{"compound": "amorphous In-Ga-Zn oxide (In:Ga:Zn = 1:3:6)", "system": "O atom (bonded to 2 Ga and 1 Zn; 2.77 Å from the defect) at an O vacancy (charge +2; the missing O was bonded to 2 Ga and 1 Zn; nearest metals Ga at 1.8 Å, Zn at 2.0 Å, Ga at 2.7 Å, Zn at 3.0 Å and Zn at 3.5 Å)", "method": "HSE06 on r2SCAN geometries", "remark": "such values missed their lab check; a learned potential made the glass; includes a lasting rearrangement of the glass", "¹⁷O quadrupole coupling constant (C_Q) [MHz]": 6.14}
{"compound": "amorphous TiO2 with 4.1 OH per nm²", "system": "MoCl5 adsorbed, 1.46 nm² cell", "method": "transition-state theory on r2SCAN+rVV10", "remark": "not checked against measurements; includes a surface proton's move; one patch of a glass that a learned potential made", "Arrhenius Ea for molecular desorption at 250 °C [eV]": 1.40, "log10 of the attempt frequency for molecular desorption in s⁻¹ at 250 °C": 18.3, "log10 of the first-order rate constant for molecular desorption in s⁻¹ at 150 °C": 1.6, "log10 of the first-order rate constant for molecular desorption in s⁻¹ at 250 °C": 4.8, "log10 of the first-order rate constant for molecular desorption in s⁻¹ at 350 °C": 7.0, "log10 of the first-order rate constant for molecular desorption in s⁻¹ at 450 °C": 8.5}
{"compound": "Mo2N", "space_group": "I4_1/amd", "system": "Mn_Mo, chemical potentials bounded by the elemental phases or spontaneous vacancy formation, competing compounds not considered", "method": "PBEsol on r2SCAN geometries", "remark": "not checked against measurements; the host's order may not be its lowest; the perfect host can distort, which makes this less sure; may not be converged with the cell's size", "dissolution energy of Mn from bulk Mn (Mo-rich) [eV]": -0.23, "dissolution energy of Mn from bulk Mn (N-rich) [eV]": -0.53}
{"compound": "gas-phase reaction BMe2Et → BHMe2 + C2H4", "method": "transition-state theory on PBE0-D3(BJ)//ωB97M-V", "remark": "not checked against measurements; the saddle lies below the separated products", "lg(k∞/s⁻¹) at T = 200 °C": -4.1, "lg(k∞/s⁻¹) at T = 300 °C": -1.2, "lg(k∞/s⁻¹) at T = 400 °C": 0.8}
{"compound": "Zn vacancy with added 2 H near the interface of amorphous HfO2 on amorphous InGaZn4O7", "system": "z = 2.2 Å into amorphous InGaZn4O7, with z = 0 at interface 1", "method": "HISS", "remark": "one site in one model; shallow levels aren't counted; the passivant doesn't stay bonded at the defect; the defect moves or rebonds away from this site; includes a wider rearrangement of the stack", "preferred charge state for a Fermi level at the valence band top of amorphous InGaZn4O7 [e]": 4, "equilibrium charge state at EF = EC in a-InGaZn4O7 [e]": 0.00}
{"compound": "gaseous SeF3", "system": "name: selenium trifluoride", "method": "B2GP-PLYP-D3(BJ)//ωB97X-D3(BJ)", "remark": "not checked against measurements", "vertical ionization potential [eV]": 11.15, "adiabatic IP [eV]": 8.80, "vertical electron affinity (VEA) [eV]": 2.57, "vertical electron detachment energy of the anion [eV]": 3.47}
{"compound": "Ru-rich 1/2[1 -1 1](1 0 0) APB in CsCl-type RuAl", "method": "RPBE", "remark": "not checked against measurements", "APBE at the chemical potential of elemental Al [J/m^2]": 2.577}
{"compound": "the gas-phase reaction SiH3F → SiH2F + H", "method": "r2SCAN-D4//PBE0-D3(BJ)", "BDE_298 [kJ/mol]": 374.3}
{"compound": "the gas-phase dissociation TiBr4⁻ → TiBr3⁻ + Br", "method": "ωB97M-V//ωB97X-D3(BJ)", "remark": "not checked against measurements; unsure, as CCSD(T) disagrees", "dissociation energy (T = 0 K) [eV]": 3.67}
{"compound": "a (110) superlattice of rutile TiO2 and HfO2", "system": "2 and 1 cation planes in turn, stress-free, space group P-1, the ideal rutile cell's axes a ≤ b", "method": "DFT (PBEsol)", "remark": "the same calculation in PBEsol on the r2SCAN+rVV10 structure missed its lab check; the rutile cell can't hold a distortion that may lower it", "optical dielectric constant along the a axis": 5.75, "electronic dielectric constant ε∞ along b": 5.69, "high-frequency dielectric constant along c": 6.87}
{"compound": "InGaZnO4", "space_group": "P2/m", "system": "N_i, row-ordered Ga/Zn, charge state 0, C1 symmetry (close to Cs)", "method": "HSE06 at r2SCAN's lattice", "d(N–O) at the defect [Å]": 1.332}
{"compound": "O-covered W(110) at a coverage of 21.2 O atoms/nm², starting from the clean surface", "system": "reaction 1/2 O2(g) → O(surface), surface area of 0.85 nm² per cell", "method": "r2SCAN+rVV10", "remark": "this method missed its lab check; a rebuilt layer, which a real surface needn't reach; this coverage is unstable against its neighbours, or a lower structure was missed", "integral reaction energy at this coverage, averaged from zero coverage [eV]": -3.65, "interval-averaged reaction energy (coverage from 14.2/nm² to the current coverage) [eV]": -2.47}
{"compound": "La3Ni3Zn", "space_group": "Cmcm", "system": "r2SCAN structure, axes a < b < c", "method": "LAK + Boltzmann transport with a constant relaxation time", "remark": "the same calculation in r2SCAN missed its lab check on Hall coefficients for a constant mean free path; a component's sign depends on the scattering that is assumed", "ordinary Hall coefficient R0 at 295 K in a weak field parallel to a (negative for electron-like carriers) [×10⁻¹⁰ m³/C]": -5.30, "295 K ordinary Hall coeff. (low field, B along b, − for electrons, + for holes) [×10⁻¹⁰ m³/C]": -1.39, "ordinary weak-field Hall coefficient at 295 K with the field along the c axis (negative for electron-like carriers) [×10⁻¹⁰ m³/C]": -2.88, "direction-averaged ordinary low-field Hall coefficient RH at 295 K (negative for electrons) [×10⁻¹⁰ m³/C]": -3.19}
{"compound": "gaseous YCl2(NHMe)⁻", "system": "doublet, anion of: dichloro(methylamido)yttrium", "method": "ωB97X-D3(BJ)", "distance from the yttrium centre to a ligand chlorine atom [Å]": 2.528, "Y–N interatomic distance [Å]": 2.148, "chlorine–yttrium–chlorine angle [degrees]": 118, "bond angle ∠(Cl–Y–N) [degrees]": 108}
{"compound": "amorphous phase of In-Ga-Zn-O with 1:3:2 cation stoichiometry", "system": "O atom (bonded to 2 Ga and 1 Zn; 2.50 Å from the defect) at an O vacancy holding two H (charge 0; as two H on metals; the missing O was bonded to 2 In and 1 Ga; nearest metals In at 1.8 Å, Ga at 1.8 Å, In at 2.3 Å, Ga at 3.1 Å and Ga at 3.2 Å)", "method": "HSE06 on r2SCAN geometries", "remark": "such values missed their lab check; a learned potential made the glass", "¹⁷O quadrupole coupling constant (C_Q) [MHz]": 5.69}
{"compound": "nitrogen vacancy point defect sitting on the 180° wall between polar domains, wall plane (21-30), in AlN with the wurtzite (B4) structure", "system": "stepped IDB* (a kink each 2½ cells), propagating through movement of those kinks, net defect charge +1, one defect in each 82 Å² of wall", "method": "LDA on r2SCAN+rVV10 geometries", "remark": "not checked against measurements; uncorrected for its images' field, which can attract the wall", "defect-to-DW binding energy (positive means attraction) [eV]": 0.215, "magnitude of the defect energy difference between the two domains [eV]": 0.000}
{"compound": "scission of surface-bound CHCHC into surface-bound CHC and CH on Ni(111)", "method": "harmonic transition-state theory on RPBE//rev-vdW-DF2", "200 °C forward rate constant, log10(k/s⁻¹)": 3.3, "300 °C forward rate constant, log10(k/s⁻¹)": 5.1, "400 °C forward rate constant, log10(k/s⁻¹)": 6.3, "base-10 logarithm of the per-site reverse rate constant in s⁻¹ at 300 °C and unit coverages": 4.1}
{"compound": "otherwise H-passivated 4H-SiC(0001) surface with bilayer-high steps", "system": "reaction CH3* + H* → CH4(g) (recombinative desorption) at an atom of a step's edge and the lower terrace's nearest (C-CH3 and Si-H), A = 2.62 nm² per surface cell", "method": "RPBE//r2SCAN+rVV10", "remark": "not checked against measurements; a state with two lone dangling bonds may have a lower, spin-polarized form", "reaction energy ΔEr to the isolated products [eV]": 1.79, "ΔE(ads. products), pre-desorption reaction energy [eV]": 1.85, "energy required to desorb the gaseous product [eV]": -0.07}
{"compound": "sinoite (Si2N2O)", "system": "V_N–V_Si pair, charge 0, spin 1/2, about C1 symmetry, nucleus: Si with 1 O at 1.62 Å and 3 N at 1.72 to 1.74 Å, 4.26 Å from the atom with the most spin", "method": "DD-PBE0 on HSE06 geometries", "atomic spin population (Voronoi partitioning) [electrons]": 0.000}
{"compound": "dehydrated a-SiO2 surface carrying free OH groups (1.4 per nm²) alongside strained, exposed Si atoms", "system": "F atom (in C4F6; bonded to C; F-C 1.36 Å; one of 4 alike) of reacted hexafluorobutadiene (inserted into a surface Si-O bond), surface coverage 0.69 nm⁻²", "method": "r2SCAN ΔSCF on r2SCAN+rVV10 geometries", "remark": "not checked against measurements; one small patch, and a learned potential made the glass; the surface is metastable, as it has a lower form; other products may be lower", "F 1s XPS chemical shift with respect to the F atom of gas-phase C4F6 that is bound to C and lies 1.31 Å from its non-hydrogen neighbour [eV]": -1.64, "initial-state part of the F 1s shift (relative to F bonded to C in gaseous C4F6, 1.31 Å from its heavy neighbour) [eV]": -0.76, "final-state (screening) part of the F 1s shift (relative to F bonded to C in gaseous C4F6, 1.31 Å from its heavy neighbour) [eV]": -0.88}
{"compound": "perovskite-structured LaScO3", "system": "epitaxial (001) film, -2% in-plane biaxial strain, P21/m symmetry", "method": "r2SCAN+rVV10", "remark": "not checked against measurements", "E(strained) − E(stress-free) [meV per formula unit]": 51.2, "½(σ11 + σ22) in the film plane (positive when tensile) [GPa]": -6.4}
{"compound": "amorphous phase of In-Ga-Zn-O with 4:1:1 cation stoichiometry", "system": "O atom (neighbours Ga at 1.81 Å (which has 4 O), Ga at 1.87 Å (4 O), Zn at 1.95 Å (4 O)), pristine structure from quench run 2, 1 eV line broadening, absolute energy scale set by the measured peak of ZnO", "method": "r2SCAN with a full core hole", "remark": "not checked against measurements; a learned potential made the glass", "σ_abs at the only O K-edge peak [Mb]": 1.41}
{"compound": "clean TiN(100) surface", "system": "reaction Mo(C6H6)2 → C12H11Mo* + H* (by C-H scission, on the surface's metal atoms) at a full inhibitor layer of bis(dimethylamino)dimethylsilane (bound by SiMe2(NMe2)2 → SiC4H12N* + C2H6N*; 1.1 per nm²), 10 Pa gas pressure, 1.78 nm² cell", "method": "transition-state theory on rev-vdW-DF2//r2SCAN+rVV10", "remark": "not checked against measurements; a structure isn't fully relaxed; from a constrained structure, not a true saddle; with estimated vibrations", "log10 of the reaction probability per surface collision at 250 °C": -17.6}
{"compound": "Rh-on-Rh(111) thermal ALD (precursor: Rh(EtCp)(1,3-CHD), reactant: (CH3)2NNH2)", "system": "doses: 10 Pa for 2 s then 100 Pa for 10 s, with 5 s purges, chd: 1,3-cyclohexadiene", "method": "a mean-field microkinetic model on optB88-vdW//rev-vdW-DF2 (worse than guessing on published processes)", "remark": "this model missed its lab check; the model has no sink for the precursor's carbon, so any that stays limits growth; no growth of Rh, with solid C favoured; that may be false, as this functional puts deposition too far uphill; not yet steady", "net Rh atom uptake per ALD cycle at 300 °C [atoms/nm²]": 0.0098}
{"compound": "InP", "space_group": "F-43m", "system": "slip by 1/2[1-10] on the (111) plane, shuffle-type slip, interplanar direction compressed by 3%, energy counted with the work against the fixed normal stress", "method": "DFT (r2SCAN)", "magnitude of the slip displacement vector [Å]": 4.177}
{"compound": "Ni cluster with 2 atoms on θ-TaN(0001), the next N sites being fully occupied by NH", "method": "DFT (PBEsol)", "remark": "an idealized termination; the same calculation in r2SCAN+rVV10 missed its lab check; reactions weren't searched for, so a lower one may exist", "energy of the configuration with broken surface bonds relative to the lowest-energy intact one [eV]": -1.86}
{"compound": "β-Ga2O3 (space group C2/m) doped with 3.2×10²¹ cm⁻³ Al (8.33% substitution on the Ga sublattice)", "system": "neutral impurity under periodic boundary conditions, site surrounded by 6 O, site-symmetry group m (Cs), cell held at the undoped r2SCAN lattice, without spin-orbit coupling", "method": "LAK on r2SCAN geometries", "remark": "not checked against measurements; another form is close in energy, and other methods may prefer it", "VBM shift upon doping, with host-core alignment [eV]": 0.043, "fraction of spectral weight preserved at the valence band edge [%]": 98, "percentage contribution of aluminum to the valence band maximum (VBM) [%]": 0.1, "shift of the conduction band minimum on doping, referenced to the host atomic cores [eV]": 0.088, "spectral weight retained by the conduction band edge [%]": 99, "Al contribution to the conduction band minimum [%]": 2.1}
{"compound": "amorphous Al2O3 on amorphous In3GaZn2O8", "system": "In atom (bonded to 6 O at 2.07 to 2.46 Å; 6.8 Å into the amorphous In3GaZn2O8 from the interface) in a stack", "method": "hybrid DFT (HSE06)", "remark": "one small model of the interface", "indium partial atomic charge (IAO scheme, ground state) [e]": 1.20}
{"compound": "gas-phase dissociative ionization e⁻ + HfCpMe → HfMe⁺ + Cp + 2 e⁻", "method": "ωB97M-V//ωB97X-D3(BJ)", "remark": "not checked against measurements; spin-contaminated", "thermochemical onset at 0 K [eV]": 10.74}
{"compound": "V_O defect in the interface region of a-Al2O3 on a-InGaZnO4", "system": "mixed In/Zn coordination (2 In, 2 Zn), 1.6 Å inside a-InGaZnO4 from interface 2", "method": "HISS", "remark": "one site in one model; the glass itself may hold the carrier; includes a wider rearrangement of the stack; not converged with the cell's size; a lower structure may be missing; the same calculation in HSE06 missed its lab check", "trap energy ET − EV for the +2/0 transition, with respect to the a-InGaZnO4 valence band [eV]": 3.37}
{"compound": "reaction Ti(C2H5)CpCl2* → TiCpCl2* + C2H5* on Al-terminated Al3Ti(110)", "method": "harmonic transition-state theory on rev-vdW-DF2", "remark": "this method missed its lab check on barriers; the barrier may be far too high, as the path may not begin at the reactant's lowest pose", "base-10 logarithm of the per-site reverse rate constant in s⁻¹ at 300 °C and unit coverages": -2.0}
{"compound": "bare α-Al2O3(0001)", "system": "surface Al atom (bonded to 3 O, and to O of the adsorbate; 0.4 Å above the adsorbate-free surface's top heavy atom) beside reacted hexafluoroacetylacetone (enol) (split into C5HF6O2 (on Al) and H (on O)), coverage 0.73 per nm²", "method": "r2SCAN ΔSCF on r2SCAN+rVV10 geometries", "remark": "its lab check passed, but had no case like this; other products may be lower", "ΔEB(Al 2p3/2) relative to the substrate line [eV]": 0.75, "Al 2p3/2 initial-state shift vs. the substrate line [eV]": 0.36, "final-state contribution to the Al 2p3/2 core-level shift relative to the substrate peak [eV]": 0.39}